DFT results

When CaCu2Al [R-3m, no. 166] is calculated with PBEsol, the enthalpy of formation is -0.24 eV/atom.
When La3Bi2Te [Immm, no. 71] is calculated with r2SCAN (remark: without LO-TO splitting), the ω_max(Γ) is 128 cm^-1.